Simulation summary

Within DFT-r2SCAN, Zr2VCN2 in Imm2 is found to have a theoretical energy band gap of 0.00 eV.

Within WC, the (11-20) surface of Ti3VC2P2 in P3m1 (4.7 Å film) (remark: doubtful: it includes the strain energy of another functional's geometry) is found to have a surface energy of 2.72 J m⁻².

Within MACE-MPA-0 (machine-learned potential), ZrTaRu in I4mm is found to have a formation energy of -0.34 eV/atom.

Within DFT-HSE06, neutral antisite In on the Y sublattice (In$_{\mathrm{Y}}$) (site 3 of 4) in monoclinic InN$_{8}$ScY$_{6}$ in P2/m, No. 10 (supercell of 32 atoms) is found to have a theoretical largest E$_{g}$ near the Fermi energy of 1.764 eV and a theoretical ε(lowest unoccupied) − ε(highest occupied) of 1.764 eV.

Within DFT-HSE06, a neutral vacancy on the Si sublattice (V$_{\mathrm{Si}}$) in tetragonal Si$_{2}$Y$_{3}$ in P4/mbm, No. 127 (supercell of 30 atoms) is found to have a density of states within about 0.4 eV of the Fermi energy of 0.652 states/eV per atom.

Within optB88-vdW, As substituting for Nb (As$_{\mathrm{Nb}}$) in L12 NbRu$_{3}$ (substitution level 1/8) is found to have a density of states within about 0.4 eV of the Fermi energy of 1.082 states/eV per atom.

orthorhombic MnNiRh$_{5}$Ta in Pmmm, No. 47 was studied in PBEsol+SOC (remark: doubtful: it includes the strain energy of another functional's geometry), where its enthalpy of mixing ΔH$_{mix}$ from the P4/mmm end members TaMnRh$_{6}$ and TaMnNi$_{6}$ equals 7.084 meV/atom.

Within DFT-PBEsol, orthorhombic CaMnOS in Cmc2$_{1}$, No. 36 (remark: not the ground state) is found to have a formation energy of -1.75 eV/atom.